First-principles data

* gaseous Pt(PMe3), name: (trimethylphosphine)platinum: binary-encounter-Bethe (BEB) theory on G0W0 levels//ωB97X-D3(BJ) (remark: not checked against measurements) σ_max (total electron-impact ionization) 24.0 Å², electron energy at the ionization cross section maximum 65 eV
* gaseous BH(NEtMe), name: (ethylmethylamido)hydridoboron: binary-encounter-Bethe (BEB) theory on Hartree-Fock orbitals with an ωB97M-V threshold (remark: this method missed its lab check) σ_max (total electron-impact ionization) 12.4 Å²
* gaseous Ge(NH2)2, name: diamidogermanium: binary-encounter-Bethe (BEB) theory on G0W0 levels//ωB97X-D3(BJ) (remark: this method missed its lab check) σ_max (total electron-impact ionization) 9.56 Å²
* gaseous SiH2Et, name: ethyldihydridosilicon: binary-encounter-Bethe (BEB) theory on Hartree-Fock orbitals with an ωB97M-V threshold (remark: this method missed its lab check) σ_max (total electron-impact ionization) 9.81 Å²
* gaseous nBuSH, name: 1-butanethiol: binary-encounter-Bethe (BEB) theory on G0W0 levels//ωB97X-D3(BJ) (remark: this method missed its lab check) σ_max (total electron-impact ionization) 16.1 Å²
* gaseous InMe2(NEt2), name: (diethylamido)dimethylindium: binary-encounter-Bethe (BEB) theory on G0W0 levels//ωB97X-D3(BJ) (remark: this method missed its lab check) σ_max (total electron-impact ionization) 26.1 Å²
* gaseous SiH3(StBu), name: (tert-butanethiolato)silane: binary-encounter-Bethe (BEB) theory on Hartree-Fock orbitals with an ωB97M-V threshold (remark: this method missed its lab check) σ_max (total electron-impact ionization) 18.2 Å²
* gaseous GaCl2(OSiMe3), name: dichloro(trimethylsiloxo)gallium: binary-encounter-Bethe (BEB) theory on G0W0 levels//ωB97X-D3(BJ) (remark: this method missed its lab check) σ_max (total electron-impact ionization) 23.2 Å²
* gaseous SnMe2(CF3), name: dimethyl(trifluoromethyl)tin: binary-encounter-Bethe (BEB) theory on Hartree-Fock orbitals with an ωB97M-V threshold (remark: this method missed its lab check) σ_max (total electron-impact ionization) 13.4 Å²
* gaseous GeH(OMe)2, name: hydridodimethoxogermanium: binary-encounter-Bethe (BEB) theory on Hartree-Fock orbitals with an ωB97M-V threshold (remark: this method missed its lab check) σ_max (total electron-impact ionization) 11.8 Å²
* gaseous GaH(NEtMe), name: (ethylmethylamido)hydridogallium: binary-encounter-Bethe (BEB) theory on G0W0 levels//ωB97X-D3(BJ) (remark: this method missed its lab check) σ_max (total electron-impact ionization) 15.4 Å²